Simulation summary

At the r²SCAN level, a (11-20)-oriented hexagonal InSc4C2S surface (P-6m2) (film thickness 8.4 Å) shows a surface energy per unit area of 1.61 J/m².

According to HISS, LaPt2PdSi2 (C2/m) has a DOS within ~0.4 eV of EF of 0.376 states/eV per atom.

At the HSE level, a (010)-oriented monoclinic AlGaNSb surface (Cc) (film thickness 3.7 Å) shows a calculated minimum direct band gap of 2.291 eV.

According to HSE, a (110)-oriented orthorhombic VO2 surface (Cmcm) (film thickness 9.3 Å) has an ionization potential (IP) of 5.24 eV.

At the GGA-PBEsol level, tetragonal Cu2NiMo (P4mm) shows a B0 of 208 GPa.

At the DFT-LDA level, CaScPt2Ga2 (P-3m1) shows a DOS within ~0.4 eV of EF of 0.588 states/eV per atom.

At the r²SCAN level, a neutral P vacancy (site 2 of 2) in In2PAs (Cc) (32-atom cell) shows an average outward displacement of the defect's nearest neighbors of -0.176 Å and a maximum host-atom displacement Δr_max of 0.617 Å.

According to r²SCAN, Ag on the Cd site (Ag_Cd) (site 1 of 2) in rhombohedral CdBeMg2S4 (R3m) (substituted fraction x = 1/6) has a substitutional energy of 2.09 eV.

According to rev-vdW-DF2, a (110)-oriented monoclinic AgBaAsTe3 surface (P21/m) (film thickness 3.9 Å) (remark: doubtful: it includes the strain energy of another functional's geometry) has a surface energy per unit area of 0.46 J/m².

At the PBEsol+D3(BJ) level, tetragonal AgTeCl5F (I4mm) shows a calculated VBM–CBM gap of 0.00 eV.

According to v2-sregTM, a (010)-oriented orthorhombic Al6Cu5Ni surface (Cmmm) (film thickness 18.5 Å) (remark: doubtful: the k-mesh, or the interpolation on it, may be too coarse) has a work function of 4.66 eV.

At the PBEsol+U level, a neutral W monovacancy (V_W) in monoclinic W2FeLiO8 (C2/c) (supercell size: 48 atoms) (remark: not the ground state) shows a total magnetic moment per cell of 14 Bohr magnetons and a maximum local spin moment of 3.503 Bohr magnetons.